DFT results

When CBr4N2S3 (space group Pna21) (at 3 GPa) is calculated with TASK, the computed energy gap is 1.6 eV.
When W2CrTe4Se2 (space group P3m1, #156) (no spin) is calculated with r2SCAN+rVV10, the computed energy gap is 0.0 eV.